Computed values

According to HSE06, a neutral V-on-Hf antisite (site 2 of 3) in Hf3VC2As2 [P3m1] (32-atom cell) has a DOS near E_F (about ±0.4 eV) of 0.327 states/eV per atom.

According to LDA, a substitutional palladium impurity at the nickel site (PdNi) (12-fold site) in MgNi3 [#115] (11.1% Pd doping) has a DOS near E_F (about ±0.4 eV) of 1.155 states/eV per atom.

At the MS1 level, SrYAl4 [#216] shows a DOS near E_F (about ±0.4 eV) of 0.490 states/eV per atom.

According to PBEsol, a substitutional molybdenum impurity at the titanium site (MoTi) (3-fold site) in Hf4Ti4C5 [#160] (6.25% Mo doping) (remark: doubtful: the average over energy may be far from the value at the Fermi level itself, and can even change the other way) has a DOS near E_F (about ±0.4 eV) of 0.427 states/eV per atom.

According to r2SCAN, a substitutional germanium impurity at the gallium site (GeGa) in ordered In0.75Ga0.25Bi [#215] (site fraction 1/4) has a DOS near E_F (about ±0.4 eV) of 0.427 states/eV per atom.

According to r2SCAN, A15 Nb3Ga [Pm-3n] has a DOS near E_F (about ±0.4 eV) of 1.203 states/eV per atom.

At the LDA level, dicobalt carbide (Co2C) [#58] shows a DOS near E_F (about ±0.4 eV) of 1.056 states/eV per atom.

At the BEEF-vdW level, TaNb3W2C3 [#156] shows a DOS near E_F (about ±0.4 eV) of 0.396 states/eV per atom.